Compound & Space group & Case & Method & Remark & Result \\
\hline
In$_{3}$Mg$_{8}$ & C2/m & - & TM & - & density of states within about 0.4 eV of the Fermi energy 0.412 states/eV per atom \\
SnSiO$_{3}$ & R$\bar{3}$ & - & OFR2 & - & calculated max. energy gap near E$_{F}$ 2.325 eV; calculated energy gap between occupied and unoccupied states 2.325 eV \\
AgCo$_{2}$Ru (11$\bar{2}$0) & P3m1 & 7.9 Å thin film & DFT (PBEsol) & - & net magnetic moment μ 0.9 μB/atom \\
Cu$_{2}$Au (001) & I4$_{1}$/amd & 23.0 Å thin film & r2SCAN meta-GGA & - & calculated band gap 0.0 eV \\
Nb$_{2}$Zr$_{2}$C$_{3}$ (11$\bar{2}$0) & R$\bar{3}$m & 8.0 Å thin film & DFT-LDA & - & calculated band gap 0.0 eV \\
Pd$_{5}$CoAs & P4/mmm & neutral antisite Pd on the As sublattice (PdAs), periodic cell with 28 atoms & EV93 & - & density of states within about 0.4 eV of the Fermi energy 0.832 states/eV per atom; M$_{tot}$ per cell 0.000 Bohr magnetons; largest on-site spin moment 2.235 Bohr magnetons \\
SnCd$_{3}$Pb$_{4}$Se$_{8}$ & Pm & neutral interstitial Li atom (Li$_\text{i}$), 32-atom supercell, referenced to the pure elements & TM & doubtful: it includes the strain energy of another functional's geometry & formation enthalpy -0.5 eV \\
La2Si2O7 & P1 & N substituting for O (site 11 of 14), 1 in 28 & r2SCAN meta-GGA & doubtful: two programs disagree under PBEsol & largest on-site spin moment 0.590 Bohr magnetons \\
Ga$_{6}$Ni$_{4}$Y & P$\bar{6}$m2 & neutral vacancy on the Ni sublattice (VNi) (8-fold site), periodic cell with 33 atoms & r2SCAN+rVV10 & - & density of states within about 0.4 eV of the Fermi energy 0.369 states/eV per atom \\
Sb4TeSe3Br4 & P3m1 & - & optB86b-vdW & - & calculated band gap 0.8 eV \\
NiFe$_{5}$Hf$_{6}$ & Immm & - & DFT (PBEsol) & - & unit-cell edge length a 4.402 Å; lattice parameter b 6.184 Å; c 13.20 Å; ρ 13.02 g/cm³; ⟨d$_{NN}$⟩ 2.672 Å; shortest interatomic distance 2.666 Å \\
Fe$_{2}$MnGe & - & (110) slab, roughly 8 Å in thickness, outermost Fe sites occupied by Ru & r2SCAN meta-GGA & doubtful & spin polarisation in the vicinity of the Fermi level -18.18 % \\
InRuZr & - & (010) slab, approximately 12 Å in thickness, {001}-oriented with respect to the parent tetragonal axes & HSE06 hybrid DFT & - & calculated band gap 0.0 eV \\
NiPdPtSc & Pmmm & neutral antisite Ni on the Sc sublattice (NiSc), 32-atom supercell, referenced to the pure elements & MACE-MPA-0 (machine-learned potential) & - & formation enthalpy 3.3 eV \\
Hf5Se6Te4 & - & sheet & HSE06 hybrid DFT & - & calculated max. energy gap near E$_{F}$ 0.553 eV; calculated energy gap between occupied and unoccupied states 0.553 eV \\
BiZnO$_{3}$ & P$\bar{1}$ & - & DSH+SOC & - & calculated energy gap between occupied and unoccupied states 2.587 eV \\
CsNaPH & P3m1 & - & r2SCAN meta-GGA & - & V/N 28 Å^3/atom \\
AlGa$_{3}$InP$_{3}$As$_{2}$ & C222 & - & SG4 & - & effective mass of electrons 0.09 m_0 \\
gray As & R-3m & sheet, 3 layers & r2SCAN+D3(BJ) & - & cleaving energy 0.5 J/m^2 \\
NiCo$_{2}$Rb$_{2}$S$_{4}$ & Fmmm & Pd atom occupying a Ni lattice site (PdNi), sublattice concentration 1/4 & r2SCANh & - & M$_{tot}$ per cell 8 Bohr magnetons \\
Ni3Ag6InSb & Cm & - & AM05 & - & density of states within about 0.4 eV of the Fermi energy 0.517 states/eV per atom \\
CaCu2Bi2O4Se2 & I4/mmm & neutral Bi-on-Cu antisite, 33-atom cell, from the pure elements & rVV10 & - & formation enthalpy 0.8 eV \\
Cu$_{3}$Au$_{2}$ (110) & I4/mmm & 8.6 Å thin film & DFT (PBEsol) & - & calculated band gap 0.0 eV \\
MgCdSTe & I212121 & P substituting for S, 1 in 8 & PBEsol+D3(BJ) & doubtful: it includes the strain energy of another functional's geometry & substitution energy 2.9 eV \\